Ti substituting for Hf in a sheet of HfS2 (6.25% Ti) was studied in r2SCAN meta-GGA, where its electron affinity equals 5.30 eV.
A 2D sheet of chromium(III) chloride was studied in PBEsol+SOC, where its electron affinity equals 4.72 eV.
Within HSE06+D3, a 2D sheet of silicon monotelluride (C2) (1 layer) is found to have an electron affinity of 3.46 eV.
The (11-20) surface of CdS (R3m) (6.2 Å film) was studied in DFT-LDA, where its electron affinity equals 4.44 eV. Measurements on CdS (P63mc) find an electron affinity of 4.5 eV (approximate value).
Within r2SCAN meta-GGA, AuK<sub>5</sub>Cl<sub>4</sub>(010) surface (C2/m) (4.4 Å film) is found to have an electron affinity of 1.08 eV.
InKCs<sub>2</sub>Cl<sub>6</sub>(110) surface (Fm-3m) (7.7 Å film) was studied in PBEsol+D3(BJ), where its electron affinity equals 2.81 eV.
Within r2SCAN meta-GGA, BaBF<sub>5</sub>(100) surface (Pmn2<sub>1</sub>) (9.9 Å film) is found to have an electron affinity of 0.78 eV.
Within r2SCAN+rVV10+SOC, ScCsS<sub>2</sub>(11-20) surface (R3m) (13.4 Å film) is found to have an electron affinity of 2.00 eV.